DFT results

compound; space group; functional; heat of formation [eV atom⁻¹]
orthorhombic Co15Ni2Pb; Cmcm, no. 63; r²SCAN; 0.0